a single interstitial Co atom in a-Na$_2$Si$_2$O$_5$ (mean over cells' lowest sites) was studied in HSE06 on r2SCAN geometries (remark: not checked against measurements; a learned potential made the glass), where its (2+/+) level relative to the valence band maximum equals 3.46 eV and its (+/-) level relative to the valence band maximum equals 4.45 eV.
Within r2SCAN-D4//ωB97X-D3(BJ), the abstraction RhH(CO)$_4$(g) + O(g) → Rh(CO)$_4$(g) + OH(g) (remark: the same calculation in ωB97M-V missed its lab check on activation energies; a lower saddle may exist) is found to have an enthalpy of activation at 298 K (triplet pathway, from separated reactants) of -14.0 kJ/mol.
Within vdW-DF2, NH2 adsorbed on bare ZrN(100) (coverage 0.73 per nm², intact) (remark: the same calculation in r2SCAN+rVV10 missed its lab check) is found to have an adsorption energy E$_{ads}$ (negative = exothermic) of -3.40 eV.
Ge(OH)F$_2$-OSiH$_3$ + F⁻(aq) (Ge–O cleavage, SiGe oxide cluster model) (3 further explicit waters, etchant at 1 mol/L, associative path) was studied in ωB97M-V/C-PCM//B3LYP-D4 (remark: this method missed its lab check; the change with temperature is unreliable), where its log10 of the Eyring rate constant per bond (s⁻¹) at 80 °C and 1 M etchant equals 5.3.
Interstitial O next to a vacancy of Al in AuAl (P21/m) (vacancy on the 2e Al site whose nearest neighbor is Au at 2.61 Å, cell with β = 92°) was studied in PBEsol (remark: not checked against measurements; a lower pair with a displaced host atom isn't counted; only metastable, as the same atoms are lower as a pair), where its ΔE$_f$ relative to the most stable O site (Au-rich limit set by E$_f$ = 0 for a native defect) equals 1.29 eV, its ΔE$_f$ relative to the most stable O site (Al-rich limit set by E$_f$ = 0 for a native defect) equals 3.20 eV and its defect formation energy relative to the lowest-energy O site, with chemical potentials halfway between their extremes equals 2.24 eV.
Within r2SCAN, an O atom (bonded to 1 In and 2 Ga at 1.83 to 2.17 Å) in a-InGaO (In:Ga = 3:1) (defect-free, quenched sample 6) (remark: such values missed their lab check; a learned potential made the glass) is found to have a ¹⁷O quadrupole coupling constant (C_Q) of 4.66 MHz and an electric-field-gradient (EFG) asymmetry η of 0.87.
Within HSE06 on r2SCAN geometries, an O atom (bonded to 2 In and 1 Ga; 2.73 Å from the defect) at interstitial H (charge +1; as a hydroxyl; nearest metals Zn at 2.5 Å, In at 2.6 Å, In at 2.6 Å, In at 3.3 Å and Zn at 3.4 Å) in amorphous mixed oxide of indium, gallium and zinc in the atomic proportions 4:1:1 (remark: such values missed their lab check; a learned potential made the glass) is found to have a ¹⁷O quadrupole coupling constant (C_Q) of 5.60 MHz.
An O atom (bonded to 3 Ga; 2.98 Å from the defect) at interstitial H (charge +1; as a hydroxyl; nearest metals Ga at 2.6 Å, Ga at 2.6 Å, Ga at 2.7 Å, Ga at 3.1 Å and In at 3.3 Å) in amorphous In-Ga oxide (In:Ga = 1:2) was studied in HSE06 on r2SCAN geometries (remark: such values missed their lab check; a learned potential made the glass; includes a lasting rearrangement of the glass), where its ¹⁷O quadrupole coupling constant (C_Q) equals 6.25 MHz.